WCoPtNi [Pmmm] / GGA-PBE / N(E) within ~0.2 eV of EF: 1.314 states/eV per atom
manganese metal [Im3̄m] / r²SCAN / N(E) within ~0.2 eV of EF: 1.831 states/eV per atom / average band velocity magnitude at EF: 3.677 10⁵ m/s / G_Hill: 94.31 GPa / E_VRH: 256.6 GPa / C11: 377.1 GPa / C12: 270.9 GPa; vs observed: Mn (α, I-43m): shear modulus = 79.5 GPa, Young's modulus = 198 GPa
Sr₂NbSnO₆ [P4/mmm] / PBE+U / N(E) within ~0.2 eV of EF: 0.338 states/eV per atom
Sr₂YInTe₅ [Cmc2₁] / GGA-PBE / formation energy: -1.25 eV/atom
Li₂Ga₂Se₃S [Cm], -1% biaxial strain in the (001) plane / PET-MAD-S 1.6 (machine-learned potential) / energy difference ΔE with respect to the unstrained lattice: 0.812 meV atom⁻¹ / ⟨σ∥⟩ (tension positive): -0.581 GPa
WC-type molybdenum mononitride / PET-OMAD-S (machine-learned potential) / total-energy difference E − E_P63mc: 98.59 meV atom⁻¹
half-Heusler MgCuBi [F4̄3m] / GGA-PBEsol / min. optical phonon freq. at Γ (imag. as negative): 144.1 1/cm
Zr₂Mo₅CrN₈ [P2/m] / PET-OMat-S (machine-learned potential) / min. optical phonon freq. at Γ (imag. as negative): -164.5 1/cm